Calculated properties

crystal	space group	system	theory	calculated energy gap [eV]	lab value
CuSi2	Fm-3m	-	SCAN	0.00	-
TiMoGe4	Cmmm	-	HISS	0.00	-
LiBaAs	P63/mmc	-	QSGW	1.94	-
lead tetrafluoride (PbF4)	I41/amd	-	HSE06 hybrid DFT	3.53	-
Ga3PAsSb	P3m1	-	r²SCAN+SOC	0.00	-
MgTlInSnS4	I222	-	HSE06 hybrid DFT	0.99	-
TaIrSi	F-43m	-	DD-r²SCANH	1.30	-
ruthenium tetracarbonyl (RuC4O4)	Ibam	-	DFT (PBEsol)	2.27	-
InGaAl2P4	Amm2	+1% biaxial strain in the (001) plane, other dimensions held	HSEsol	2.07	-
Zr8Sn3Ge	P422	-	r²SCAN+rVV10	0.00	-
KLaTi2O6	Imm2	-	evGW0@r²SCAN	3.93	-
titanium(IV) sulfide (TiS2)	R3m	-	HSE12	0.92	TiS2 (CdI2 type, P-3m1): band gap 0.3 eV (single crystal)
marcasite iron(II) disulfide	-	+1.5% biaxial strain in the (001) plane	DFT (PBEsol)	0.73	-
InGa4Sb2P3	Cm	-	HSEsol	1.14	-
FePTe	P21/c	on the lattice of FeAsTe	LAK	1.16	-
Y3GeS2	P-3m1	-	DFT (PBEsol)	0.00	-
CuAl2-type Ta2Ni	I4/mcm	+1% biaxial strain in the (100) plane	HSE06 hybrid DFT	0.00	unstrained Ta2Ni (C16, I4/mcm): band gap 0 eV (a metal, no gap)
In2GaAl3N6	P3m1	-	HSE06 hybrid DFT	1.90	-
Pb3Zn2HgTe6	C2/m	on the lattice of Pb3Sn2HgTe6	HSEsol	0.00	-
Bi2Te2O7	C2/m	-	HSE06 hybrid DFT	3.61	-
LaPdMnGe2	I-4m2	at 10 GPa	BEEF-vdW	0.00	-
InGa4Sb3As2	R3m	-	DFT (PBEsol)	0.00	-
LiZrRhSn	F-43m	-2.25% biaxial strain in the (001) plane	evGW@r²SCAN	1.57	-
CuHg2GaSe4	I-4	-	HSE06 hybrid DFT	0.47	-